| formula | system | method | remark | result |
|---|---|---|---|---|
| layered hexagonal (held flat) Al0.75Sc0.25N with O on 6.25% of the anion sites and compensating vacancies on 2.08% of the cation sites | clamped to the wurtzite phase's (0001) plane at -2% biaxial strain, one quasi-random Al35Sc12N45O3 cell | HSE06 on r2SCAN+rVV10 geometries | this method missed its lab check | calculated band-gap energy (counting any defect levels) 3.1 eV |
| monolayer HfOF2 (NbOI2 type) | relaxed from a polar start | r2SCAN+rVV10 | not checked against measurements; it has no polar well; another form is lower than the polar one | calculated band-gap energy 4.2 eV |
| polar orthorhombic (Pca21) Hf0.5Zr0.5O2 with Y on 6.25% of the cation sites and W on 3.12% of the cation sites | stress-free, one quasi-random Zr15Hf14Y2WO64 cell | r2SCAN+rVV10 | not checked against measurements | calculated band-gap energy (counting any defect levels) 2.9 eV |
| Ge-doped rocksalt ZnO with Ge on 4.17% of cation sites and charge-compensating cation vacancies on 4.17% | stress-free, one quasi-random Zn44Ge2O48 cell | PBEsol | the same calculation in HSE06 missed its lab check | calculated band-gap energy (counting any defect levels) 1.0 eV |
| wz-ZnO with a cation-site Ca concentration of 8.33% | (0001) film at -2% biaxial strain, one quasi-random Zn44Ca4O48 cell, lowest unconstrained path found for polarization reversal in 48 formula units | HSE06 on r2SCAN+rVV10 geometries | - | calculated band-gap energy (at the transition state) 2.7 eV |
| non-polar orthorhombic (Pbcn) ZrO2 with Se on 3.12% of the anion sites | stress-free, Zr32O62Se2 cell | HSE06 on r2SCAN+rVV10 geometries | not checked against measurements | calculated band-gap energy (counting any defect levels) 4.4 eV |
| planar-constrained hexagonal h-GaN with 4.17% of the cations replaced by Be and 4.17% by Ti | stress-free, one quasi-random Ga44Be2Ti2N48 cell | LDA | the same calculation in HSE06 missed its lab check | calculated band-gap energy (counting any defect levels) 1.8 eV |
| Hf0.5Zr0.5O2 with the monoclinic P21/c structure and dual cation substitution by Sc (9.38%) and V (9.38%) | stress-free, one quasi-random Hf13Zr13Sc3V3O64 cell | r2SCAN | not checked against measurements | calculated band-gap energy (counting any defect levels) 2.2 eV |
| rock salt GaN with Mg on 16.7% of the cation sites and Ta on 8.33% of the cation sites | stress-free, one quasi-random Ga36Mg8Ta4N48 cell | LDA | the same calculation in HSE06 missed its lab check | calculated band-gap energy (counting any defect levels) 1.6 eV |
| anatase TiO2:Gd,H (1 Gd replacing Ti, 1 interstitial H, 16-formula-unit cell) | lowest arrangement found, stress-free, space group Pm | HSE06 on r2SCAN+rVV10 geometries | not checked against measurements; 4f levels left out | calculated band-gap energy 3.7 eV |
| antipolar o-HfO2 (Pbca) with Ce substituted at 12.5% of the cation sites | clamped to the polar phase's (111) plane at -2% biaxial strain, in its own lowest orientation, one quasi-random Hf28Ce4O64 cell | HSE06 on r2SCAN+rVV10 geometries | not checked against measurements | calculated band-gap energy (counting any defect levels) 4.1 eV |
| antiparallel PbBr2 bilayer built from CdI2-type layers, AbC AcB stacked | sites lettered from the bottom, anions in capitals | optB86b-vdW | not checked against measurements | calculated band-gap energy 2.7 eV |
| wurtzite AlN with Mg and Zr substituting for 25% and 25% of all cations, respectively, and occupying entire [0001] cation columns | stress-free, Al24Mg12Zr12N48 cell, lowest unconstrained path found for polarization reversal in 48 formula units | HSE06 on r2SCAN+rVV10 geometries | - | calculated band-gap energy (at the transition state) 3.4 eV |
| antipolar orthorhombic (Pbca) Hf0.5Zr0.5O2 with Ga on 9.38% of the cation sites and V on 9.38% of the cation sites | stress-free, one quasi-random Hf13Zr13Ga3V3O64 cell | r2SCAN+rVV10 | not checked against measurements | calculated band-gap energy (counting any defect levels) 2.0 eV |
| P21/c monoclinic phase of Hf0.75Zr0.25O2 with Ba dopants at 6.25% of cation sites and charge-neutralizing O vacancies at 3.12% of sites | stress-free, one quasi-random Hf23Zr7Ba2O62 cell | HSE06 on r2SCAN+rVV10 geometries | not checked against measurements | calculated band-gap energy (counting any defect levels) 5.4 eV |
| antipolar orthorhombic (Pbca) Hf0.5Zr0.5O2 with N on 3.12% of the anion sites and compensating vacancies on 1.56% of the O sites | clamped to the polar phase's (111) plane at -2% biaxial strain, in its own lowest orientation, one quasi-random Hf16Zr16O61N2 cell | HSE06 on r2SCAN+rVV10 geometries | not checked against measurements | calculated band-gap energy (counting any defect levels) 4.7 eV |
| Hf0.5Zr0.5O2:(Ge,Ce) in the polar Pca2₁ phase, on 6.25% and 6.25% of cation sites respectively | stress-free, one quasi-random Hf14Zr14Ge2Ce2O64 cell | PBEsol | not checked against measurements | calculated band-gap energy (counting any defect levels) 2.1 eV |
| perovskite SrZrO3 with 1 Y and 1 Ta both substituting for Zr per 8 formula units | lowest arrangement found, stress-free, space group P-1 | DD-PBE0 on r2SCAN+rVV10 geometries | not checked against measurements | calculated band-gap energy 5.2 eV |
| coherent, periodic multilayer of rock-salt-type MgO and ZnO with layers parallel to (111) | 1 and 1 cation planes in turn, stress-free, space group R-3m | G0W0@PBEsol on r2SCAN+rVV10 geometries | not checked against measurements | calculated band-gap energy 4.9 eV |
| Sr+Ta co-substituted HfO2 with the tetragonal P42/nmc structure (cation-site fractions: 6.25% Sr, 12.5% Ta) | stress-free, one quasi-random Hf26Ta4Sr2O64 cell | r2SCAN | not checked against measurements; the tetragonal cell is distorted, and is tetragonal only on average | calculated band-gap energy (counting any defect levels) 3.9 eV |
| Ba-doped polar orthorhombic HfO2 (Pca2₁) with Ba on 6.25% of cation sites and charge-compensating vacancies on 3.12% of O sites | (001) film at -2% biaxial strain, one quasi-random Hf30Ba2O62 cell, uniform polarization reversal with oxygen crossing the cation planes, through Pbcm | HSE06 on r2SCAN+rVV10 geometries | - | calculated band-gap energy (at the transition state) 5.1 eV |
| perovskite BaTiO3:Zn,La (1 Zn_Ti + 2 La_Ba per 8 f.u.) | lowest arrangement found, stress-free, space group Cm | r2SCAN+rVV10 | not checked against measurements | calculated band-gap energy 2.3 eV |
| wurtzite Al0.67Sc0.33N co-doped with Ca (2.08% of cation sites) and Ti (2.08% of cation sites) | stress-free, one quasi-random Al30Sc16TiCaN48 cell | HSE06 on r2SCAN+rVV10 geometries | this method missed its lab check | calculated band-gap energy (counting any defect levels) 4.3 eV |
| cation-anion co-doped bulk AlN in the graphite-like hexagonal phase (sheets held planar, Ca replacing 2.08% of cations and O replacing 2.08% of anions) | stress-free, one quasi-random Al47CaN47O cell | PBEsol | the same calculation in HSE06 missed its lab check | calculated band-gap energy (counting any defect levels) 3.2 eV |
| Mg-doped polar orthorhombic HfO2 (Pca2₁) with Mg on 6.25% of cation sites and charge-compensating vacancies on 3.12% of O sites | clamped to the polar phase's (001) plane at -2% biaxial strain, in its own lowest orientation, one quasi-random Hf30Mg2O62 cell | LDA | not checked against measurements | calculated band-gap energy (counting any defect levels) 3.8 eV |
| polar orthorhombic (Pca21) ZrO2 with Ca on 3.12% of the cation sites and Nb on 6.25% of the cation sites | stress-free, one quasi-random Zr29Nb2CaO64 cell, uniform polarization reversal with oxygen crossing the cation planes, through Pbcm | HSE06 on r2SCAN+rVV10 geometries | - | calculated band-gap energy (at the transition state) 4.8 eV |
| rock salt ZnO with Co on 16.7% of the cation sites | stress-free, one quasi-random Zn40Co8O48 cell | HSE06 on r2SCAN+rVV10 geometries | this method missed its lab check | calculated band-gap energy (counting any defect levels) 2.3 eV |
| Sr+Si co-substituted GaN in the zinc blende structure (cation site fractions: Sr 8.33%, Si 8.33%) | stress-free, one quasi-random Ga40Sr4Si4N48 cell | r2SCAN+rVV10 | the same calculation in HSE06 missed its lab check | calculated band-gap energy (counting any defect levels) 1.5 eV |
| polar orthorhombic Pca21 phase of ZrO2 with sulfur on 6.25% of the anion sites | stress-free, Zr32O60S4 cell, uniform polarization reversal through the tetragonal structure | HSE06 on r2SCAN+rVV10 geometries | the tetragonal structure is distorted | calculated band-gap energy (at the transition state) 3.2 eV |
| wurtzite-type ZnO containing Sc at 12.5% of cation sites and charge-balancing cation vacancies at 6.25% of cation sites | stress-free, one quasi-random Zn39Sc6O48 cell, lowest unconstrained path found for polarization reversal in 48 formula units | HSE06 on r2SCAN+rVV10 geometries | - | calculated band-gap energy (at the transition state) 3.2 eV |
| antipolar orthorhombic (Pbca) ZrO2 with N on 1.56% of the anion sites and H on 1.56% of the anion sites | stress-free, Zr32O62NH cell | HSE06 on r2SCAN+rVV10 geometries | not checked against measurements | calculated band-gap energy (counting any defect levels) 4.8 eV |
| ZrO2:(Ge,Sn) in the polar Pca2₁ phase, on 3.12% and 3.12% of cation sites respectively | stress-free, one quasi-random Zr30GeSnO64 cell, uniform polarization reversal with oxygen crossing the cation planes, through Pbcm | HSE06 on r2SCAN+rVV10 geometries | - | calculated band-gap energy (at the transition state) 5.2 eV |